formula  symmetry  system  method  remark  result  measured
Pd3Mg3Sn2  Pmm2  Al substituting for Sn (site 2 of 2), 25% Al  DFT (PBEsol)  -  density of states within about 0.4 eV of the Fermi level 0.316 states/eV per atom  -
cuprite-type disilver oxide  -  (111)-oriented surface, 5.4 Å thick  r2SCAN meta-GGA  -  mean distance to the nearest neighbour 2.063 Å; distance between the film's outermost nuclei 4.171 Å; shortest distance between two atoms 2.034 Å  -
CuAl3  C2/m  -  PW91  -  density of states within about 0.2 eV of the Fermi level 0.347 states/eV per atom; mean Fermi velocity 11.10 10⁵ m/s  -
W2Mo  Fmmm  -  EAM (force field)  -  volume 15.8 Å³ per atom  -
CdCl2  P-4m2  sheet, 1 layer  DFT-LDA  -  electron affinity 4.70 eV  -
HfTiS₄  Pc, monoclinic  (010)-oriented surface, 12.4 Å thick  PET-OMAD-S (machine-learned potential)  -  surface energy 0.97 J/m²  -
titanium(III) oxybromide (TiOBr)  Pmmn, orthorhombic  -  vdW-DF-cx  -  density of states within about 0.2 eV of the Fermi level 0.534 states/eV per atom  -
wurtzite magnesium telluride  P6₃mc, hexagonal  (112̄0)-oriented surface, 6.9 Å thick  DFT (PBE)  -  computed smallest direct gap 2.686 eV  bulk MgTe (β, wurtzite, P63mc): band gap = 3.49 eV (direct)
W₆Re  C2/m, monoclinic  -  PBEsol+SOC  -  density of states within about 0.4 eV of the Fermi level 0.645 states/eV per atom  -
Ge2SiC  Pmn21  (100) surface, 9.3 Å film  r2SCAN+SOC  -  work function 4.55 eV  -
NaLi₃Sb₂Nb₂O₁₂  R3, rhombohedral  -  DFT (PBE)  doubtful  hole mass (harmonic mean over directions) 6.677 m_e  -
cinnabar-type HgSe  P3121  neutral Se-on-Hg antisite, 24-atom cell, Se-rich  PET-OMAD-S (machine-learned potential)  -  formation energy 0.81 eV  -
In₄Ga₂P₃SbAs₂  Cm, monoclinic  -  MACE-MPA-0 (machine-learned potential)  -  volume 26.9 Å³ per atom  -
SiGeC₂  P4/mmm, tetragonal  -  DFT (PBEsol)  doubtful: it includes the strain energy of another functional's geometry  formation energy 0.85 eV per atom  -
TiSn₂S₅Se  P3m1, trigonal  -  PBE+D3(BJ)  -  computed gap between filled and empty levels 0.049 eV  -
YB₂C₂  P4/mbm, tetragonal  -  RPBE  -  density of states within about 0.4 eV of the Fermi level 0.167 states/eV per atom  -
TiIrO₄  P2₁/c, monoclinic  -  SevenNet-l3i5 (machine-learned potential)  -  volume 10.9 Å³ per atom  -
β-cristobalite silicon(IV) oxide  I4̄2d, tetragonal  (110)-oriented surface, 5.3 Å thick  PBE0@PBE  -  computed band gap 6.81 eV  bulk SiO2 (amorphous, fused silica): band gap = 9.0 eV (298 K)
Y₂ScInN₄  Cm, monoclinic  (010)-oriented surface, 6.8 Å thick  DFT (PBE)  -  computed smallest direct gap 0.730 eV  -
BaMg₂P₂  P3̄m1, trigonal  -  PET-OMAD-S (machine-learned potential)  -  volume 24.6 Å³ per atom  -
Ag₆InSn  Pmm2, orthorhombic  magnesium dopant on an indium site (MgIn), 1/4 substitution  r2SCAN+rVV10  -  substitution energy -0.71 eV  -
Mg₃ZnF₈  Immm, orthorhombic  -  SevenNet-l3i5 (machine-learned potential)  -  bulk modulus 91 GPa  -
Ge2SbAlTe5  P3m1  Zn substituting for Al, 1 in 4  rev-vdW-DF2  doubtful: it includes the strain energy of another functional's geometry  substitution energy 0.54 eV  -
CsSeO₄  I4₁/amd, tetragonal  neutral cesium-site vacancy (VCs), supercell size: 24 atoms  DFT (PBE)  -  density of states within about 0.4 eV of the Fermi level 0.938 states/eV per atom  -
TaVN₂  P3, trigonal  neutral vanadium-site vacancy (v_V) (site 2 of 3), 36-atom simulation cell, with respect to the elemental phases  TPSS  doubtful: it includes the strain energy of another functional's geometry  formation energy 5.20 eV  -
K₃GaP₂  C2/c, monoclinic  (110)-oriented surface, 7.3 Å thick  PET-OMat-S (machine-learned potential)  -  surface energy 0.19 J/m²  -
WMoSe₄  Pmmn, orthorhombic  ultrathin sheet, 2-layer-thick film  r2SCAN+D3(BJ)-ATM  -  ionization energy 5.28 eV  -
PtPdGeSi  Pmc21  -  r2SCAN meta-GGA  -  lattice constant a 3.590 Å; lattice constant b 6.136 Å; lattice constant c 5.667 Å; density 10.70 g/cm³; mean distance to the nearest neighbour 2.459 Å; shortest distance between two atoms 2.436 Å  -
indium orthotantalate (InTaO₄)  -  thin film exposing the (001) face, ~8 Å thick, outermost O replaced by Se  HSE06@PBE  -  computed smallest direct gap 1.715 eV  -
InGa  Pm3̄m, cubic  neutral indium-on-gallium antisite (InGa), supercell size: 32 atoms  r2SCAN meta-GGA  doubtful  density of states within about 0.4 eV of the Fermi level 0.465 states/eV per atom  -
InGa₂Sb₃  I4̄m2, tetragonal  (100)-oriented surface, 8.7 Å thick  PBEsol+D3  -  electron affinity 3.81 eV  -
MgTiAgTl  F4̄3m, cubic  (110)-oriented surface, 12.0 Å thick  r2SCAN meta-GGA  -  work function 4.20 eV  -